DFT results

Q: What does r²SCAN+rVV10 give for the reaction O-H* + O-SiH2(NEt2)* → (O)2SiH2* + HNEt2 (later ligand exchange; following O-H* + SiH2(NEt2)2 → O-SiH2(NEt2)* + HNEt2; the grafted Si is bonded to one O of the surface) on a-InGaZnO₄ with 6.9 OH/nm² (surface supercell of 1.16 nm²) (remark: may be largely strain; one patch of a glass that a learned potential made)?
A: The new Si-O bond length in the product is 1.68 angstrom.